Computed values

| formula | space group | system | theory | remark | result |
|---|---|---|---|---|---|
| α-Ti3Au | Pm-3m | - | MACE-MPA-0 (machine-learned potential) | - | bulk modulus B 137 GPa |
| Co2FeNi | C2/m, monoclinic | - | EAM (force field) | - | GH 57.54 GPa; E_VRH 154.5 GPa; νH 0.342; polycrystalline longitudinal sound velocity 5.269 km s⁻¹; isotropic aggregate VS 2.579 km s⁻¹; ΘD (elastic) 386.0 K |
| AlB5P6 | Amm2, orthorhombic | - | DFT-LDA | doubtful: it includes the strain energy of another functional's geometry | formation energy 0.14 eV per atom |
| Ni2Si4TiZr | Pm, monoclinic | - | DFT-LDA | - | shortest Ni–neighbor distance in the first coordination shell 2.321 Å; first-shell Ni bond distance (max.) 2.586 Å |
| Pt2Bi3P | P21 | - | DFT (PBEsol) | - | volume 22.7 Å^3/atom |
| NiPd | P-3m1 | - | EAM (force field) | - | volume 13.2 Å^3/atom |
| C2SiTi | P3m1, trigonal | under biaxial strain of +3% in the (0001) plane | r2SCAN meta-GGA | doubtful | electron effective mass m* 0.89 mₑ |
| CuGaSSe | P3m1, trigonal | under biaxial strain of +0.5% in the (11-20) plane | DFT (PBE) | - | cell parameter a 3.947 Å; c 6.444 Å; volumetric mass density 4.689 g/cm³; avg. NN distance rNN 2.360 Å; shortest Ga–neighbor distance in the first coordination shell 2.390 Å; first-shell Ga bond distance (max.) 2.483 Å |
| Al4Zr2C5 | R-3m | - | optB88-vdW | - | density of states N(E) averaged over approximately EF ± 0.4 eV 0.167 states/eV per atom |
| GeN2OSi | Cc, monoclinic | +1% [010] uniaxial strain | DFT (PBEsol) | - | volume 13.0 Å^3/atom |
| MoS2 | - | 2D sheet, ε_biax = +2.4% in plane | DFT (PBEsol) | - | EA 4.52 eV |
| Hf2O8TiZr | Pm, monoclinic | - | GW (G0W0@PBE) | - | calculated direct band gap 4.867 eV |
| PbRhPAs | P3m1 | - | WC | - | formation energy 0.00 eV per atom |
| PbFeCO4 | Cmce | - | PBE+U | - | net magnetic moment μ 0.00 Bohr magnetons per atom |
| I6Pb2Sn | P-3m1, trigonal | under biaxial strain of +3% in the (0001) plane | r2SCAN+rVV10 | - | strain energy Es 6.514 meV atom⁻¹; half-trace of the in-plane stress tensor (compression negative) 0.806 GPa |
| As2Ga2InP | I-4m2, tetragonal | - | DFT-LDA | - | volume 23.0 Å^3/atom |